Calculated properties

Calculations on the (0 0 1) surface of tetragonal Ir$_8$W (I4/mmm, no. 139) (5.8 Å thick) with vdW-DF3-opt1 (remark: doubtful: it includes the strain energy of another functional's geometry) yield a surface energy of 3.61 J/m².
With r2SCAN meta-GGA, we obtain for the (1 0 0) surface of monoclinic Al$_4$Ni$_2$Co (C2/m, no. 12) (4.4 Å thick) a surface energy of 1.61 J/m².
With r2SCAN meta-GGA, we obtain for the (110) surface of WNi2 (Immm) (6.4 Å film) a surface energy of 2.64 J/m².
Calculations on the (1 0 0) surface of tetragonal PdY$_2$Ge$_2$ (P4/mbm, no. 127) (10.1 Å thick) with r2SCAN+SOC yield a surface energy of 1.28 J/m².
Calculations on the (10$\bar{1}$0) surface of hexagonal Cu$_2$Si (P$\bar{6}$2m, no. 189) (9.9 Å thick) with HSE06 hybrid DFT (remark: doubtful: it includes the strain energy of another functional's geometry) yield a surface energy of 1.12 J/m².
With BEEF-vdW, we obtain for the (0 1 0) surface of orthorhombic AlZnZr$_2$ (Amm2, no. 38) (10.1 Å thick) (remark: doubtful: it includes the strain energy of another functional's geometry) a surface energy of 1.78 J/m².
Calculations on the (1 1 0) surface of cubic SnZnRhIr (F$\bar{4}$3m, no. 216) (4.4 Å thick) with r2SCAN+SOC (remark: doubtful: it includes the strain energy of another functional's geometry) yield a surface energy of 1.44 J/m².
Calculations on the (10-10) surface of Ca4Mg3 (R-3) (8.6 Å film) with r2SCAN meta-GGA yield a surface energy of 0.62 J/m².